Simulation summary

rev-vdW-DF2 run on (10-13)-oriented vanadium disilicide surface (P6222), outer planes as cut: Si2/V/Si2/Si at depths of 0.0/0.3/0.6/0.9 Å (remark: not checked against measurements) finished: E_vac − EF = 4.59 eV [lab value: VSi2 (P6222): work function = 3.2 eV (298 K)]
PBEsol ΔSCF on r2SCAN+rVV10 geometries run on clean Cu(111), surface Cu atom (bonded to H and 9 Cu, and to Si of the adsorbate; 0.1 Å above the adsorbate-free surface's top heavy atom; one of 2 alike) beside intact adsorbed SiH3(NiPr2), adsorbed at an areal density of 1.14/nm² (remark: its lab check passed, but had no case like this; at best metastable, as a reacted form is lower) finished: BE(Cu 2p3/2) relative to the Fermi edge with single-line experimental calibration = 933.32 eV, binding energy offset of the copper 2p3/2 photoemission peak from the substrate's own peak = 0.51 eV
r2SCAN ΔSCF on r2SCAN+rVV10 geometries run on am-HfO2 with a surface OH concentration of 6.7 per nm², C atom (bonded to 2 C and S) of intact adsorbed PhSH, adsorbed at an areal density of 0.84/nm² (remark: not checked against measurements; one small patch, and a learned potential made the glass) finished: core-level C 1s binding-energy shift (relative to C bonded to 2 C and S in gaseous PhSH) = -0.66 eV, initial-state part of the C 1s shift (relative to C bonded to 2 C and S in gaseous PhSH) = 0.48 eV, final-state (screening) part of the C 1s shift (relative to C bonded to 2 C and S in gaseous PhSH) = -1.14 eV
transition-state theory on optB88-vdW//r2SCAN+rVV10 run on bare TiN(100), reaction Ru(chd)(CO)3 → C9H7O3Ru* + H* (by C-H scission, on the surface's metal atoms; Ru(chd)(CO)3 = tricarbonyl(1,3-cyclohexadiene)ruthenium) at a full inhibitor layer of acetylacetone (enol) (bound by Hacac → C5H7O2* + ½ H2; 3.4 per nm²), 1.78 nm² cell, gas at 10 Pa (remark: not checked against measurements; from a constrained structure, not a true saddle; its electronic state is in doubt; with estimated vibrations) finished: log10 of the forward rate constant from the adsorbed state (s⁻¹) at 250 °C = -36.8
harmonic transition-state theory on optB88-vdW//rev-vdW-DF2 run on Ti(C2H4)Cl3 dissociation into TiCl3 and C2H4 on the Al-terminated (110) surface of γ-TiAl (remark: the same calculation in rev-vdW-DF2 missed its lab check on barriers) finished: log₁₀ of the forward rate constant kf (s⁻¹) at 200 °C = 7.1, log₁₀ of the forward rate constant kf (s⁻¹) at 300 °C = 8.2, log₁₀ of the forward rate constant kf (s⁻¹) at 400 °C = 8.9, lg(k_rev/s⁻¹) at 300 °C, site-normalised, unit coverages = 12.9
LAK on r2SCAN geometries run on amorphous InGaZnO4 of low density (5.24 g/cm³), O atom (bonded to 2 In and 2 Zn; 3.02 Å from the defect) at an O vacancy holding one H (charge +1; as H on metal; the missing O was bonded to 2 In and 1 Zn; nearest metals In at 2.0 Å, In at 2.1 Å, Zn at 2.2 Å, Zn at 3.1 Å and Ga at 3.2 Å) (remark: such values missed their lab check; a learned potential made the glass; the sign means little, as η is near 1) finished: nuclear quadrupole coupling constant C_Q of ¹⁷O = -3.68 MHz
r2SCAN + Boltzmann transport with a constant relaxation time run on SnRhHf (P-62m), r2SCAN-optimized geometry (remark: this method missed its lab check on Hall coefficients for a constant mean free path; so anisotropic that a polycrystal's value can lie far from the mean; numerically unsure, as it hardly conducts in one direction) finished: ordinary RH (B ∥ a, B → 0, 295 K) = 6.05 ×10⁻¹⁰ m³/C, normal Hall coefficient at 295 K in a weak magnetic field parallel to c (negative for n-type conduction) = -33.8 ×10⁻¹⁰ m³/C, low-field ordinary Hall constant at 295 K, averaged over field directions (positive if hole-like) = -7.22 ×10⁻¹⁰ m³/C
HSE06 (relaxed in HSE06) run on oxygen vacancy (V_O) in amorphous indium gallium zinc oxide with In:Ga:Zn = 3:2:1, number of atoms: 174, sample index: 1 (remark: a learned potential made the glass; not checked against measurements) finished: activation energy for long-range migration out of the deepest trap site, charge +2 = 1.52 eV